First-principles data

crystal  space group  case  method  result
cubic AlRhRuTi (110)  F-43m, no. 216  6.4 Å thick layer  WC  electronic density of states near the Fermi level (within about 0.2 eV) 0.659 states/eV per atom
CeCoGe  P4/nmm  (100) surface, 4.1 Å film  BEEF-vdW  electronic density of states near the Fermi level (within about 0.2 eV) 1.616 states/eV per atom; spin polarization near EF 62.41 %; maximum local spin moment 0.514 μB
YTi6Sn4  R-3m  (10-11) surface, 4.8 Å film  HSE06  electronic density of states near the Fermi level (within about 0.2 eV) 0.674 states/eV per atom
ScAuSn  -  (10-10) film, about 8 Å thick (on the ordered crystal's own axes), with Cu for the outermost Au  PBEsol  electronic density of states near the Fermi level (within about 0.2 eV) 0.630 states/eV per atom
tetragonal ordered Ca₃Ga₀.₅Al₀.₅ (100)  I4/mmm, no. 139  10.5 Å thick layer  HISS  electronic density of states near the Fermi level (within about 0.2 eV) 0.605 states/eV per atom
tetragonal Ta₂TiSi₂ (100)  P4/mbm, no. 127  13.2 Å thick layer  HSE06  electronic density of states near the Fermi level (within about 0.2 eV) 0.410 states/eV per atom
tetragonal GaRu₂W (110)  P4/mmm, no. 123  8.4 Å thick layer  PBEsol  electronic density of states near the Fermi level (within about 0.2 eV) 0.730 states/eV per atom
HfTaS3Se  Pm  sheet, 3 layers  LDA  electronic density of states near the Fermi level (within about 0.2 eV) 0.387 states/eV per atom